With transition-state theory on rev-vdW-DF2//r2SCAN+rVV10, we obtain for the reaction [C5H7O2]* + RuO4 → [C5H7O2]O2RuO2* at a full inhibitor layer of acetylacetone (enol) (bound by Hacac → C5H7O2* + ½ H2; 3.4 per nm²) on TiN(100) (clean surface) (1.78 nm² periodic slab, gas held at 10 Pa) (remark: not checked against measurements; each molecule is taken to wait as the bound ion; its electronic state is in doubt; the adsorbed precursor is ionized, so this holds only at about one per cell; with estimated vibrations) a lg(k/s⁻¹) for the reaction starting from the adsorbed state, 250 °C of -0.7.
Calculations on the reaction Ge-H* + MoOCl4 → Ge-MoOCl3* + HCl on Ge(100)-(2×1):H with one H per dimer atom (1.28 nm² periodic slab, gas held at 10 Pa) with transition-state theory on rev-vdW-DF2//r2SCAN+rVV10 (remark: this method missed its lab check on sticking probabilities; an electron probably moves on adsorption; the path was followed in a higher electronic state; with estimated vibrations) yield a lg(k/s⁻¹) for the reaction starting from the adsorbed state, 250 °C of 3.5.
Calculations on the reaction O-[C6H11]* + MoO2Cl2 → O-MoOCl2(O[C6H11])* at a full inhibitor layer of 3-hexyne (bound by hexyne + H* → C6H11*; 2.8 per nm²) on w-CoO(0001) with a bridging OH density of 5.7 × 10¹⁴ cm⁻² (Co native oxide model) (1.40 nm² periodic slab, gas held at 10 Pa) with transition-state theory on optB88-vdW//r2SCAN+rVV10 (remark: not checked against measurements; an unconfirmed saddle; its electronic state is in doubt; this method nearly closes the oxide's gap; with estimated vibrations) yield a lg(k/s⁻¹) for the reaction starting from the adsorbed state, 400 °C of 3.3.
With transition-state theory on HSE06-D3(BJ)//r2SCAN+rVV10, we obtain for the reaction Ru(CO)3(chd·H)* + H2 → RuH(CO)3(chd·H)* + H* (with that H on an atom that held the fragment) on amorphous TiO2 with 4.1 OH per nm², carrying the product of O-H* + Ru(chd)(CO)3 → O-Ru(CO)3(chd·H)* (1.46 nm² periodic slab, gas held at 10 Pa) (remark: not checked against measurements; one patch of a glass that a learned potential made; the saddle may be that of another motion; with estimated vibrations) a lg(k/s⁻¹) for the reaction starting from the adsorbed state, 250 °C of -1.1.
Calculations on the reaction Ru(tmm)(CO)3 → Ru(CO)3* + tmm* (Ru(tmm)(CO)3 = tricarbonyl(trimethylenemethane)ruthenium) on H/Ru(0001) (θ = 1 ML, fcc hollows) (1.01 nm² periodic slab, gas held at 10 Pa) with transition-state theory on optB88-vdW//r2SCAN+rVV10 (remark: r2SCAN+rVV10 missed its lab check on sticking probabilities; another reaction may be faster; the saddle may be that of another motion; with estimated vibrations) yield a lg(k/s⁻¹) for the reaction starting from the adsorbed state, 250 °C of -3.8.
Calculations on the reaction RuO4 → RuO4* (with its Ru=O added across a bond of the surface's Si, which opens) on low-cristobalite SiO2(101) carrying 4.9 surface-bound OCH3 species per nm² (1.63 nm² periodic slab, gas held at 10 Pa) with transition-state theory on HSE06-D3(BJ)//r2SCAN+rVV10 (remark: r2SCAN+rVV10 missed its lab check on sticking probabilities; with estimated vibrations) yield a lg(k/s⁻¹) for the reaction starting from the adsorbed state, 250 °C of -9.2.
With transition-state theory on ωB97M-V//r2SCAN+rVV10, we obtain for the reaction [C7H5O2]* + HfCl4 → Cl* + [C7H5O2]HfCl3* at a full inhibitor layer of benzoic acid (bound by PhCOOH + OH* → C7H5O2* + H2O; 5.0 per nm²), less one molecule per cell, on amorphous HfO2 with 6.7 OH/nm² (1.19 nm² periodic slab, gas held at 10 Pa) (remark: not checked against measurements; an unconfirmed saddle; one patch of a glass that a learned potential made; with estimated vibrations) a lg(k/s⁻¹) for the reaction starting from the adsorbed state, 250 °C of 9.3.
With transition-state theory on optB88-vdW//r2SCAN+rVV10, we obtain for the reaction Hf(NMe2)4 → C8H23HfN4* + H* (by C-H scission; Hf(NMe2)4 = tetrakis(dimethylamido)hafnium) on TiC(100) (clean surface) (1.21 nm² periodic slab, gas held at 10 Pa) (remark: r2SCAN+rVV10 missed its lab check on sticking probabilities) a lg(k/s⁻¹) for the reaction starting from the adsorbed state, 250 °C of 4.6.